GGA-PBE gives AlGeZn [P4mm] an E_form of 0.18 eV atom⁻¹.

WC predicts that Al2CuTi3 [P2/m] (remark: doubtful: it includes the strain energy of another functional's geometry) has an E_form of -0.30 eV atom⁻¹.